First-principles data

With r2SCAN+rVV10, we obtain for C30H26Cu3N4O10 (space group P-1) a hole mass (at 4° from [111]) of 3.0 m_e, a hole mass (at 13° from [11−1]) of 15 m_e and a hole mass (at 5° from [1−10]) of 40 m_e.
Calculations on Fe6Ni5Ga (space group Immm) with r2SCAN yield a nearest neighbours (Fe–Fe) of 2.48 Å, a nearest neighbours (Ni–Ga) of 2.48 Å, a nearest neighbours (Fe–Ni) of 2.49 Å and a nearest neighbours (Ni–Ni) of 2.49 Å.
With r2SCAN, we obtain for CeCrGe3 (space group P63/mmc) an absorption of a small sphere in water (400 to 700 nm) of 11 μm²/μm³ and an absorption of a small sphere in water (700 to 1350 nm) of 3.4 μm²/μm³.
With r2SCAN, we obtain for Ti5CuGa3 (space group P63/mcm) a bulk modulus of 124 GPa.
With r2SCAN+U+rVV10, we obtain for MgMnI4 (space group C2/m) an energy of formation of -1.03 eV per atom.
Calculations on CaTa6Sn6 (space group P6/mmm) with r2SCAN yield a quadrupole coupling size (Ta) of 2388 MHz and a highest NQR line (Ta) of 460 MHz.
With r2SCAN, we obtain for Ni5Si3 (space group Cmmm) a volume of 10.7 Å³ per atom.
Calculations on CaEu2Al2Ge4 (space group C2/m) with r2SCAN yield a volume of 22.7 Å³ per atom.
With r2SCAN shifted to the HSE06 gap + spin-orbit coupling, we obtain for K2U2MoO10 (space group P21/c) a refractive index at long wavelengths of 1.87, an electronic permittivity of 3.50, a refractive index at 589 nm of 1.92, a birefringence at long wavelengths of 0.009, a birefringence at 589 nm of 0.031 and a Abbe number of 22.
With r2SCAN+rVV10, we obtain for Ga7Te10 (space group R32) an elastic constant (C11) of 44.6 GPa, an elastic constant (C12) of 12.6 GPa, an elastic constant (C13) of 13.2 GPa, an elastic constant (C33) of 63.6 GPa, an elastic constant (C44) of 17.5 GPa and an elastic constant (C14) of -2.1 GPa.
Calculations on KNpS3 (space group Pm-3m) with r2SCAN+rVV10 yield a site moments (Np) of 2.31 μB and a site moments (S) of -0.15 μB.
With r2SCAN + spin-orbit coupling, we obtain for Rb2AgPBr6 (space group Fm-3m) a r2SCAN gap with the coupling of 0.52 eV.